* amorphous oxide with a metal composition of In:Ga:Zn = 2:1:1, Zn atom (bonded to 4 O; 3.82 Å from the defect) at interstitial H (charge +1; as a hydroxyl; nearest metals In at 2.6 Å, Ga at 2.6 Å, In at 2.7 Å, Ga at 2.8 Å and In at 2.8 Å): r2SCAN (remark: not checked against measurements; a learned potential made the glass; without the cell's charged background, about 0.2 eV higher per unit of positive charge; with the core hole its sign may differ) initial-state ΔBE(Zn 1s) vs. the Zn mean in the defect-free film 0.37 eV, defect-induced initial-state shift in the Zn 1s binding energy of the same atom -0.02 eV
* amorphous In-Ga-Zn oxide (In:Ga:Zn = 3:1:2), Zn atom (bonded to 4 O; 3.80 Å from the defect) at interstitial H (charge -1; as a hydroxyl; nearest metals Zn at 2.3 Å, In at 2.4 Å, In at 2.7 Å, In at 2.8 Å and In at 3.0 Å): r2SCAN (remark: not checked against measurements; a learned potential made the glass; metals trap two of the electrons, and in HSE06 such forms are almost never as stable as charge +1; includes a lasting rearrangement of the glass; without the cell's charged background, about 0.2 eV higher per unit of positive charge; with the core hole its sign may differ) initial-state ΔBE(Zn 1s) vs. the Zn mean in the defect-free film 0.10 eV, defect-induced initial-state shift in the Zn 1s binding energy of the same atom -0.01 eV
* amorphous oxide with a metal composition of In:Ga:Zn = 4:1:1, Zn atom (bonded to 4 O; 3.97 Å from the defect) at an O vacancy (charge +2; the missing O was bonded to 1 In, 1 Ga and 2 Zn; nearest metals In at 2.3 Å, Zn at 2.4 Å, Zn at 2.5 Å, Ga at 3.1 Å and Zn at 3.2 Å): r2SCAN (remark: not checked against measurements; a learned potential made the glass; includes a lasting rearrangement of the glass; without the cell's charged background, about 0.2 eV higher per unit of positive charge; with the core hole its sign may differ) initial-state ΔBE(Zn 1s) vs. the Zn mean in the defect-free film -0.43 eV, defect-induced initial-state shift in the Zn 1s binding energy of the same atom -0.16 eV
* amorphous InGaZnO4, Zn atom (bonded to 4 O; to 5 O without the defect; 3.19 Å from the defect) at an O vacancy holding two H (charge 0; as one H on metal and a hydroxyl; the missing O was bonded to 3 In; nearest metals In at 2.0 Å, In at 2.1 Å, In at 2.3 Å, Zn at 3.0 Å and Zn at 3.2 Å): r2SCAN (remark: not checked against measurements; a learned potential made the glass; it may ionize in a larger cell; includes a lasting rearrangement of the glass; with the core hole its sign may differ) initial-state ΔBE(Zn 1s) vs. the Zn mean in the defect-free film 0.01 eV, defect-induced initial-state shift in the Zn 1s binding energy of the same atom 0.29 eV